DFT results

We ran TASK on a Si dangling bond (backed by three N) with added S near the interface of SiO2 on Si3N4 (distance from interface 1 into the amorphous Si3N4: 2.0 Å) (remark: one site in one model; the glass itself may hold the carrier; a lower structure may be missing; the same calculation in HSE06 missed its lab check) and found that its transition level above valence band of amorphous Si3N4 (0/-1) is 0.90 eV.